With r²SCAN molecular dynamics, we obtain for the recoil ejection of F from the surface of initially clean W(110) with 4.7 F atoms added per nm² (kick along the outward normal to the F atom, which has 3 F-W bonds to the surface and lies 0.12 Å below the highest atom, 0.85 nm² cell at 0 K, one trajectory after a recoil of 5.452 eV) a maximum restoring force F_max on F of 2.66 eV/Å, an upward displacement of the F atom at maximum force of 0.71 Å, an outgoing angle θ_out measured from the normal as the F gets clear of the surface of 10 deg, an in-plane kinetic energy of F on leaving the surface of 0.03 eV, an instantaneous kinetic energy of the substrate atoms as the F breaks clear of 0.11 eV and a maximum slab-atom displacement d_max as the F clears the surface of 0.11 Å. With r²SCAN molecular dynamics, we obtain for the recoil ejection of F from the surface of (-111) surface of monoclinic HfO2, hydroxylated with 2.3 terminal and 2.3 bridging OH groups per nm², after addition of 0.8 HF per nm² (kick along the outward normal to the F atom, which has 1 F-Hf bond to the surface and lies 0.16 Å below the highest atom, 1.31 nm² cell at 0 K, one trajectory after a recoil of 8.036 eV) a maximum restoring force F_max on F of 2.85 eV/Å, an upward displacement of the F atom at maximum force of 0.54 Å, an outgoing angle θ_out measured from the normal as the F gets clear of the surface of 4 deg, an in-plane kinetic energy of F on leaving the surface of 0.02 eV, an instantaneous kinetic energy of the substrate atoms as the F breaks clear of 0.16 eV and a maximum slab-atom displacement d_max as the F clears the surface of 0.27 Å.